amorphous indium gallium zinc oxide with an atomic ratio of In:Ga:Zn = 5:1:3, Zn atom (bonded to 4 O; to 5 O without the defect; 2.96 Å from the defect) at interstitial H (charge -1; as a hydroxyl; nearest metals Zn at 2.6 Å, In at 2.6 Å, Zn at 3.0 Å, In at 3.0 Å and In at 3.2 Å) / HSE06 on r2SCAN geometries (remark: such values missed their lab check; a learned potential made the glass; it may ionize in a larger cell; metals trap two of the electrons, and in HSE06 such forms are almost never as stable as charge +1; includes a lasting rearrangement of the glass) / ⁶⁷Zn quadrupole coupling C_Q (eQV_zz/h) 33.7 MHz
amorphous In-Ga-Zn oxide (In:Ga:Zn = 3:1:2), Zn atom (bonded to 3 O; to 4 O without the defect; 1.48 Å from the defect) at an O vacancy (charge 0; the missing O was bonded to 3 In and 1 Zn; nearest metals Zn at 1.5 Å, In at 2.0 Å, In at 2.4 Å, In at 2.7 Å and In at 3.4 Å) / LAK on r2SCAN geometries (remark: such values missed their lab check; a learned potential made the glass; includes a lasting rearrangement of the glass; the sign means little, as η is near 1) / ⁶⁷Zn quadrupole coupling C_Q (eQV_zz/h) -4.4 MHz
amorphous InGaZnO4 (cooled at 270 K/ps), Zn atom (with a share of the trapped electrons; neighbours O at 1.91, 1.94 and 1.94 Å; nearest metal Zn at 2.42 Å; 3.64 Å from the defect) at interstitial H (charge -1; as a hydroxyl; nearest metals In at 2.7 Å, In at 2.8 Å, Ga at 3.2 Å, In at 3.5 Å and Zn at 3.5 Å) / HSE06 on r2SCAN geometries (remark: such values missed their lab check; a learned potential made the glass; it may ionize in a larger cell; metals trap two of the electrons, and in HSE06 such forms are almost never as stable as charge +1; the sign means little, as η is near 1) / ⁶⁷Zn quadrupole coupling C_Q (eQV_zz/h) -8.9 MHz / asymmetry η_Q of the quadrupole coupling tensor 0.94
amorphous indium gallium zinc oxide with an atomic ratio of In:Ga:Zn = 1:3:6, Zn atom (bonded to 4 O at 1.93 to 1.97 Å), sample 3, generated by quenching, no defect introduced / r2SCAN meta-GGA (remark: such values missed their lab check; a learned potential made the glass) / ⁶⁷Zn quadrupole coupling C_Q (eQV_zz/h) 13.0 MHz / asymmetry η_Q of the quadrupole coupling tensor 0.41